an O vacancy with added N near the interface of amorphous SiO2 on amorphous InGaZnO4, 6.3 Å into the amorphous InGaZnO4 from interface 2 | HISS (remark: one site in one model; a metastable level in HSE06; the glass itself may hold the carrier; the same calculation in HSE06 missed its lab check) | transition level above valence band of amorphous InGaZnO4 (+1/0) 2.81 eV | transition level above valence band of amorphous InGaZnO4 (0/-1) 2.73 eV